DFT results

Calculations on oxygen vacancy with 2 incorporated fluorine atoms near the interface of amorphous HfO2 on amorphous In2O3 (a-In2O3 side of interface 1, d = 1.3 Å) with HSE06 (remark: one site in one model; a nearby site is lower; a lower state of another sort isn't counted; a lower structure may be missing; not checked against measurements) yield a binding energy of 2 F atoms relative to separate interstitials 5.8 Å into amorphous In2O3 (positive if bound), Fermi level at the amorphous In2O3 valence-band edge of -4.09 eV, a BE (positive if bound) vs. 2 separate interstitial F 5.8 Å into a-In2O3, E_F at the a-In2O3 gap centre of -0.01 eV and a binding energy (positive if bound) relative to 2 separate atoms of interstitial F 5.8 Å into the amorphous In2O3, Fermi level at the CBM of amorphous In2O3 of 1.21 eV.